{"compound": "amorphous SiO2 with 4.1 OH/nm²", "system": "band of the O-H stretch of OH bonded to Si (2 modes per cell) at the reacting site before the step O-H* + O-Ru(C5H5)* → (O)2Ru* + CpH (earlier: RuCp2 binds at O-H and loses Cp as CpH), lateral cell size 1.5 nm²", "method": "PBEsol", "remark": "not checked against measurements; one small patch, and a learned potential made the glass; rough, from few k-points", "infrared intensity (per cell, summed over both in-plane directions) [km/mol]": 170}
{"compound": "Ru(0001), with a quarter layer of O in hcp hollows (2×2)", "system": "band of the skeletal bend at C bonded to three C, Pt and Ru (mixed with the skeletal bend at CH bonded to two C and Pt; Ru-C stretch of CH2 bonded to C and Ru; the 3rd highest in wavenumber of 4 such; one mode per cell) at the reacting site after the step Pt(MeCp)Me3 → C9H15Pt* + H* (Pt(MeCp)Me3 dissociates at a C-H bond of the ring's methyl), lateral cell size 1.0 nm²", "method": "rev-vdW-DF2", "remark": "not checked against measurements; the product may have lower forms", "infrared intensity (per cell, field normal to the surface) [km/mol]": 3.8}
{"compound": "(0001)-oriented β-Si3N4 with 6.0 NH2 and 6.0 NH surface species per nm²", "system": "band of the antisymmetric N-H stretch of weakly hydrogen-bonded NH2 bonded to Si (5 modes per cell) at the reacting site before the step N-MoF5* + NH3 → N-MoF4(NH2)* + HF (earlier: MoF6 binds at N-H and loses F as HF; one surface proton had also moved), lateral cell size 1.5 nm²", "method": "r2SCAN+rVV10", "remark": "not checked against measurements", "infrared intensity (per cell, field normal to the surface) [km/mol]": 14}
{"compound": "amorphous InGaZnO4 with 6.9 OH/nm²", "system": "band of the Ga-O stretch of O bonded to Ga and Si (mixed with the Si-O stretch of O bonded to Ga and Si; one mode per cell) at the reacting site before the step O-H* + O-SiH3* → (O)2SiH2* + H2 (earlier: SiH3(NiPr2) binds at O-H and loses NiPr2 as HNiPr2), lateral cell size 1.2 nm²", "method": "r2SCAN+rVV10", "remark": "not checked against measurements; one small patch, and a learned potential made the glass", "infrared intensity (per cell, field normal to the surface) [km/mol]": 3.2}